First-principles data

DLPNO-CCSD(T)/CBS//B3LYP-D4 plus ωB97M-V/SMD solvation predicts that aqueous-phase Si–C bond cleavage by H2O in Si(OH)F2-CH2SiH3 (SiC or SiCO cluster model) (associative pathway in pure water, 3 extra explicit H2O) (remark: this method missed its lab check) has a G(reactant complex) − G(separated reactants) at 25 °C of 15.3 kJ mol⁻¹, a free energy ΔG of the reaction intermediate referenced to infinitely separated reactants (adduct, 25 °C) of 38.6 kJ mol⁻¹, a G(TS2) − ΣG(isolated reactants) for Si–C breaking with 2 H transfers at 25 °C of 174.1 kJ mol⁻¹ and a Gibbs free energy of the product complex relative to the separated reactants at 25 °C of -64.3 kJ mol⁻¹. LAK on r²SCAN geometries gives an O atom (bonded to 1 In, 1 Ga and 1 Zn; to 1 In, 2 Ga and 1 Zn without the defect; 3.50 Å from the defect) at interstitial H (charge -1; as a hydroxyl; nearest metals Ga at 2.5 Å, Ga at 2.6 Å, Ga at 2.6 Å, In at 2.9 Å and In at 2.9 Å) in amorphous indium gallium zinc oxide with an atomic ratio of In:Ga:Zn = 2:3:1 (remark: such values missed their lab check; a learned potential made the glass; it may ionize in a larger cell; metals trap two of the electrons, and in HSE06 such forms are almost never as stable as charge +1) an electric quadrupole coupling constant C_Q of the O-17 nucleus of 2.59 MHz.